* a-InGaZnO$_{4}$ cooled at a rate of 270 × 10¹² K/s, O atom (bonded to 1 In and 3 Zn; to 1 In and 2 Zn without the defect; 2.36 Å from the defect) at an O vacancy (charge +2; the missing O was bonded to 3 In and 1 Zn; nearest metals In at 1.8 Å, Zn at 2.2 Å, In at 2.4 Å, In at 2.6 Å and Zn at 3.3 Å): r2SCAN (remark: such values missed their lab check; a learned potential made the glass; includes a lasting rearrangement of the glass) quadrupole coupling C_Q of ¹⁷O 2.10 MHz, field-gradient asymmetry η 0.80